{"compound": "unsupported 6-cation-layer (111) slab cleaved from ferroelectric o-ZrO2 (Pca21)", "system": "polar axis c, with 1 × (OH⁻ added on the positive face and H⁺ added on the negative face), doped with 1 Al for Zr and 1 interstitial H per 46 Å² cell, dopants in the outermost cation layer at the polarization's negative face", "method": "one-shot HSE06 on r2SCAN+rVV10 orbitals and geometries", "remark": "not checked against measurements; includes a lasting rearrangement of the host", "solution energy (taking up corundum and H2O and giving off monoclinic ZrO2) [eV per Al]": -0.181}